Crystal & Symmetry & Functional & Remark & Calculated band gap on the k-point mesh, which may exceed the true gap (0 if below 0.1 eV) [eV] \\
\hline
vanadium manganese oxide V7MnO12 & R-3, #148 & DFT-r2SCAN & - & 0.00 \\
sodium cobalt chromium fluoride Na2CoCrF7 & C2/m, #12 & DFT-r2SCAN & - & 1.58 \\
F12NiSb2 & I-42d, #122 & PBE+U & - & 4.26 \\
K2MnNiO3 & P212121 & PBE+U & - & 1.20 \\
K2CdCoF6 & C2 & DFT-r2SCAN & - & 0.00 \\
B2MnNi3O8 & Pmc2_1, #26 & DFT-r2SCAN & - & 0.00 \\
Dy-Fe-Al compound DyFeAl & Amm2, #38 & DFT-PBE & 4f levels left out & 0.00 \\
rubidium nickel iron fluoride RbNiFeF6 & C2/c, #15 & PBE+U & - & 3.23 \\
CsCuCoF5 & C2/c & DFT-r2SCAN & - & 0.47 \\
rubidium cobalt niobium oxide Rb3Co2Nb3O12 & P-62m, #189 & DFT-r2SCAN & - & 1.56 \\
Na4AuCoO5 & Cmcm & PBE+U & - & 2.05 \\
La-Ni-Al compound La8NiAl3 & P6_3mc, #186 & DFT-PBE & - & 0.00 \\